Computed values

Formula & Space group & Case & Functional & Remark & Defect–dislocation binding energy for q = 0, positive for attraction [eV] \\
\hline
Si & Fd-3m & interstitial W at the Lomer edge dislocation, Burgers vector 1/2⟨110⟩, line along ⟨110⟩, glide plane (001), core structure: 5/7 ring, one defect per 15.4 Å of line & dielectric-dependent r²SCAN hybrid on r²SCAN geometries & the same calculation in r2SCAN missed its lab check; the crystal between the cell's cores is strongly sheared & 1.11 \\